compound, space group, system, method, computed band gap [eV], measured
hexagonal Rb3Sb, P63/mmc, -1.5% uniaxial strain along [1-100], PBE0@PBE, 1.27, "Rb3Sb (cubic, Li3Bi type, Fm-3m): band gap 1.0 eV (p-type)"
ordered Hf₀.₇₅Zr₀.₂₅O₂, P4̄m2, (100)-plane biaxial strain: +1%, r2SCAN, 4.92, -
ZnIn2S4, -, "sheet, +3% uniaxial strain along a shortest lattice vector", LDA, 0.00, -
Mo₃NbAs₄, Pm, (001)-plane biaxial strain: -1%, PW91, 0.00, -
SnCu₂Co, Pmmn, -, PBE, 0.00, -
rocksalt calcium monoselenide, Fm3̄m, uniaxial [110] strain of -0.75%, SCAN, 2.48, "unstrained CaSe (NaCl structure, Fm-3m): band gap 3.85 eV (2 K, indirect, X-Gamma)"
TlAgSr₂O₄, P4/mmm, -, PBEsol, 0.00, -
MnTiO3, R3c, -, WC, 0.78, -